First-principles data

- Ba2GaSnAs [P21/m]: HSE06+SOC intrinsic electron or hole concentration at 300 K 2.4e+17 cm^-3, intrinsic electron or hole concentration at 600 K 5.9e+18 cm^-3, intrinsic electron or hole concentration at 900 K 2.3e+19 cm^-3
- ZrSn2Se4 [Pbam]: r²SCAN+SOC (remark: The undoped crystal's own electrons and holes change the coefficient by 10 μV/K or more up to 10¹⁸ per cm³ at 600 K and up to 10¹⁹ at 900 K, and the second set's often at heavier doping and lower temperature too. Those values hang on the gap, and on giving electrons and holes the same relaxation time. r2SCAN usually makes a gap too narrow. HSE06 gives these bands a gap of 0.99 eV) intrinsic electron or hole concentration at 600 K 1.7e+17 cm^-3, intrinsic electron or hole concentration at 900 K 3.1e+18 cm^-3
- BaLaCuTeS₂ [Cmcm]: r²SCAN+SOC (remark: The undoped crystal's own electrons and holes change the coefficient by 10 μV/K or more up to 10¹⁸ per cm³ at 900 K, and the second set's often at heavier doping and lower temperature too. Those values hang on the gap, and on giving electrons and holes the same relaxation time. r2SCAN usually makes a gap too narrow. HSE06 gives these bands a gap of 1.60 eV) intrinsic electron or hole concentration at 600 K 9.7e+14 cm^-3, intrinsic electron or hole concentration at 900 K 8.4e+16 cm^-3
- CuGeAsS [R3m]: HSE06+SOC intrinsic electron or hole concentration at 300 K 2.3e+15 cm^-3, intrinsic electron or hole concentration at 600 K 3.9e+17 cm^-3, intrinsic electron or hole concentration at 900 K 3.6e+18 cm^-3
- YCuW₂O₈ [P1̄]: r²SCAN+SOC (remark: The undoped crystal's own electrons and holes change the coefficient by 10 μV/K or more up to 10¹⁸ per cm³ at 900 K, and the second set's often at heavier doping and lower temperature too. Those values hang on the gap, and on giving electrons and holes the same relaxation time. r2SCAN usually makes a gap too narrow. HSE06 gives these bands a gap of 2.35 eV) intrinsic electron or hole concentration at 600 K 1.9e+15 cm^-3, intrinsic electron or hole concentration at 900 K 2.5e+17 cm^-3
- Ba₅Hf₄S₁₃ [I4/mmm]: HSE06+SOC intrinsic electron or hole concentration at 900 K 2.6e+16 cm^-3
- ZnIn2GeN4 [I-42m]: r²SCAN+SOC (remark: The undoped crystal's own electrons and holes change the coefficient by 10 μV/K or more up to 10¹⁹ per cm³ at 900 K, and the second set's often at heavier doping and lower temperature too. Those values hang on the gap, and on giving electrons and holes the same relaxation time. r2SCAN usually makes a gap too narrow. HSE06 gives these bands a gap of 1.54 eV) intrinsic electron or hole concentration at 600 K 1.6e+16 cm^-3, intrinsic electron or hole concentration at 900 K 4.2e+17 cm^-3
- Cu₄Al [P2₁3]: HSE06+SOC intrinsic electron or hole concentration at 300 K 3.1e+21 cm^-3, intrinsic electron or hole concentration at 600 K 3.1e+21 cm^-3, intrinsic electron or hole concentration at 900 K 3.1e+21 cm^-3
- rock-salt BaTe [Fm3̄m]: HSE06+SOC intrinsic electron or hole concentration at 900 K 2.9e+14 cm^-3
- ordered Bi₂Se₂.₅S₀.₅ [C2/m]: HSE06+SOC intrinsic electron or hole concentration at 300 K 3.9e+18 cm^-3, intrinsic electron or hole concentration at 600 K 2.3e+19 cm^-3, intrinsic electron or hole concentration at 900 K 6.2e+19 cm^-3
- zinc-blende HgSe: r²SCAN+SOC (remark: The undoped crystal's own electrons and holes change the coefficient by 10 μV/K or more up to 10¹⁹ per cm³ at 300 K, up to 10²⁰ at 600 K and up to 10²⁰ at 900 K, and the second set's often at heavier doping and lower temperature too. Those values, of which some even have their sign reversed, hang on the overlap, and on giving electrons and holes the same relaxation time. r2SCAN can close a real gap. HSE06 gives these bands no gap) intrinsic electron or hole concentration at 300 K 3.6e+18 cm^-3, intrinsic electron or hole concentration at 600 K 1.1e+19 cm^-3, intrinsic electron or hole concentration at 900 K 2.2e+19 cm^-3
- ordered Sn₀.₂₅Ge₀.₇₅Te [R3m]: r²SCAN+SOC (remark: The undoped crystal's own electrons and holes change the coefficient by 10 μV/K or more up to 10¹⁸ per cm³ at 300 K, up to 10¹⁹ at 600 K and up to 10¹⁹ at 900 K, and the second set's often at heavier doping and lower temperature too. Those values hang on the gap, and on giving electrons and holes the same relaxation time. r2SCAN usually makes a gap too narrow. HSE06 gives these bands a gap of 0.17 eV) intrinsic electron or hole concentration at 300 K 2.4e+17 cm^-3, intrinsic electron or hole concentration at 600 K 2.8e+18 cm^-3, intrinsic electron or hole concentration at 900 K 1.3e+19 cm^-3